Calculated properties

tetragonal VFeLiO$_{4}$ (P4$_{3}$22, No. 95) | a search for hops corrected in HSE06 (with a learned potential, which alone relaxed some or all structures) | migration barrier for Li by vacancies along the easiest path, by HSE06 0.25 eV